KIrS2 (space group R-3m), (11-20) surface, 5.6 Å film by HSE06 hybrid DFT => work function 3.79 eV
tetragonal Zr2AuAl2 (space group P4/mbm), (100) facet, 19.7 Å thick layer by rVV10 => work function 3.94 eV
orthorhombic EuCrO3, (100) facet, 8.1 Å thick layer by DFT (PBEsol) (remark: not the ground state) => work function 4.27 eV
monoclinic Ru2Co3 (space group C2/m), (100) facet, 7.2 Å thick layer by HSE06 hybrid DFT => work function 4.39 eV
RhPt2Bi4, (001)-oriented slab, ~12 Å thick, indexed on the ordered crystal's axes by DFT-LDA => work function 4.50 eV
TaPd3, (10-10)-oriented slab, film thickness ca. 14 Å, Miller–Bravais indices {10-10} in the hexagonal parent, Pt substitution at the outermost Pd positions by r2SCAN meta-GGA => work function 5.09 eV
hexagonal YNiSn (space group P-62m), (10-10) facet, 6.2 Å thick layer by optPBE-vdW => work function 3.51 eV
tetragonal W2IrPt (space group P4/mmm), (110) facet, 7.7 Å thick layer by HSE12s => work function 4.71 eV
tetragonal LaZrPd2 (space group P4/mmm), (110) facet, 7.1 Å thick layer by HSE06 hybrid DFT => work function 2.99 eV
Hf6ZnSn2, (10-10)-oriented slab, thickness t ≈ 13 Å (ordered-cell indices), Pb substitution at the outermost Sn sites by DFT-LDA => work function 4.28 eV
tetragonal ZrRh5Al4 (space group P4/mmm), (101) facet, 8.7 Å thick layer by HSE06 hybrid DFT => work function 3.68 eV
Ti4CoGe3 (space group I4/mcm), (101) surface, 11.0 Å film by r²SCAN+rVV10 => work function 4.11 eV
hexagonal Y3MnAl3Ge2 (space group P-62m), (10-10) facet, 17.9 Å thick layer by HISS (remark: not the ground state; doubtful) => work function 2.89 eV
cubic MgYAuAg (space group F-43m), (110) facet, 4.9 Å thick layer by r2SCAN meta-GGA => work function 3.35 eV
TiMo4S8Se2, Re substituting for Mo (site 2 of 4) in a sheet, 1 in 8 by r2SCAN meta-GGA (remark: doubtful) => work function 5.54 eV
tetragonal BaYPt2 (space group P4/mmm), (110) facet, 10.1 Å thick layer by HSE06 hybrid DFT => work function 2.43 eV
tetragonal LaTi2Ga4 (space group I4/mmm), (100) facet, 3.4 Å thick layer by HSE06 hybrid DFT => work function 4.44 eV
tetragonal FeRh2Ge (space group I4/mmm), (100) facet, 5.9 Å thick layer by r2SCAN meta-GGA => work function 4.53 eV
Zr2ZnN (space group Cmcm), (100) surface, 4.9 Å film by r²SCAN+SOC => work function 3.32 eV
tetragonal HfNi2B2 (space group I4/mmm), (100) facet, 8.5 Å thick layer by DFT (PBEsol) => work function 4.53 eV
monoclinic Ta4Mo3 (space group C2/m), (100) facet, 15.2 Å thick layer by DFT (PBEsol) => work function 4.18 eV
tetragonal FePtCu2 (space group P4mm), (110) facet, 5.7 Å thick layer by r2SCAN meta-GGA => work function 4.92 eV
tetragonal Pt2ZnGa2 (space group P4/mbm), (100) facet, 6.9 Å thick layer by HISS => work function 4.74 eV
TiNiCu2, (001) film, about 10 Å thick ({001} on the underlying tetragonal axes), with Ag for the outermost Cu by HSE06 hybrid DFT => work function 4.17 eV